{"compound": "tetragonal Al8Mn4Hf", "space_group": "No. 139", "method": "LDA", "density of states within about 0.4 eV of the Fermi energy [states/eV per atom]": 0.676}
{"compound": "hexagonal Hf2MoC3", "space_group": "No. 186", "method": "PET-OMat-S (machine-learned potential)", "bulk elastic modulus [GPa]": 166}
{"compound": "CuCd", "space_group": "Pm-3m", "system": "+0.5% biaxial strain in the (001) plane", "method": "optB88-vdW", "density of states within about 0.2 eV of the Fermi energy [states/eV per atom]": 0.265, "mean carrier speed at the Fermi energy [10⁵ m/s]": 14.18, "ΔE vs. the undeformed cell [meV/atom]": 0.288, "mean in-plane normal stress in the tension-positive convention [GPa]": 0.436}
{"compound": "orthorhombic Cd4Zn2SeTe5", "space_group": "No. 25", "system": "+1.6% biaxial strain in the (010) plane", "method": "LDA", "harmonic average of the effective mass of holes over crystal directions [m_e]": 0.108}
{"compound": "trigonal Sc2BiLaO6", "space_group": "No. 164", "method": "PBEsol", "average electron effective mass [m_e]": 0.51}
{"compound": "hexagonal GaAs", "space_group": "No. 194", "method": "PBE", "bulk elastic modulus [GPa]": 71, "observed": "GaAs (F-43m): bulk modulus = 74.9 GPa (300 K)"}
{"compound": "hexagonal Ag3Ca3PAs2", "space_group": "No. 174", "method": "PBEsol", "unit cell dimension a [Å]": 7.037, "lattice parameter c [Å]": 4.218, "crystal density [g cm⁻³]": 5.735, "mean nearest-neighbour distance [Å]": 2.752}
{"compound": "trigonal NbSiC2", "space_group": "No. 156", "method": "PET-OMat-S (machine-learned potential)", "bulk elastic modulus [GPa]": 185}
{"compound": "cubic NbHfBaKO6", "space_group": "No. 216", "method": "PBEsol", "crystal density [g cm⁻³]": 6.691, "mean nearest-neighbour distance [Å]": 2.179, "unit cell dimension a [Å]": 8.143}
{"compound": "rhombohedral Ta2AgLiO6", "space_group": "No. 146", "system": "-2% biaxial strain in the (0001) plane", "method": "MACE-MPA-0 (machine-learned potential)", "V/N [Å³ per atom]": 12}
{"compound": "trigonal GeSiC2", "space_group": "No. 156", "system": "+2% biaxial strain in the (0001) plane, other dimensions held", "method": "GFN1-xTB (tight binding)", "ΔE vs. the undeformed cell [meV/atom]": 13.22, "mean in-plane normal stress in the tension-positive convention [GPa]": 8.604}
{"compound": "PtNiO4", "system": "2D sheet, +2% biaxial strain in its plane", "method": "PBEsol", "ionization energy [eV]": 7.3}